Simulation summary

amorphous InGaZnO4 (cooled at 270 K/ps), O atom (bonded to 1 In and 3 Zn; 3.86 Å from the defect) at an O vacancy holding one H (charge +1; as H on metal; the missing O was bonded to 1 In and 3 Zn; nearest metals Zn at 1.9 Å, Zn at 1.9 Å, Zn at 2.3 Å, In at 2.4 Å and Ga at 3.6 Å) | DFT-r2SCAN (remark: not checked against measurements; a learned potential made the glass; without the cell's charged background, about 0.2 eV higher per unit of positive charge; with the core hole its sign may differ) | initial-state O 1s binding-energy shift (relative to its element's mean in the defect-free film) -0.20 eV | initial-state O 1s binding-energy shift (relative to the same atom without the defect) 0.13 eV